Formula & System & Theory & Remark & Result \\
\hline
cleavage of the GeHF2–Cl bond in gas-phase GeHF2Cl & - & B2GP-PLYP-D3(BJ)//ωB97X-D3(BJ) & not checked against measurements & bond strength (BDE, 0 K) 4.09 eV \\
wurtzite-phase GaN(0001) layer between two copper (111) contacts held at the same potential & 8-cation-plane slab, fcc Cu epitaxially strained to the slab, atomically abrupt contacts, no domain walls & LDA on r2SCAN+rVV10 geometries & the same calculation in HSE06 missed its lab check; in GaN, electron barriers came out too high and hole barriers too low & conduction-band offset from the electrode Fermi level (P away from the interface) 0.89 eV; n-type Schottky barrier with polarisation pointing towards the interface 0.95 eV; hole SBH at the interface on the tail side of the polarization vector 1.08 eV; p-type Schottky barrier with polarisation pointing towards the interface 1.02 eV \\